DFT results

N at the coincidence interface of Rh(111) with TiN(001), most stable interstitial site, one solute atom per 1.00 nm², matched at 16:11 surface cells, rotated by 4.3°, TiN strained by 2.4% and -0.8% by r2SCAN (remark: not checked against measurements; an idealized interface, with no sites tried inside the TiN) -> segregation energy from an interstitial site in bulk Rh (negative if bound) -1.18 eV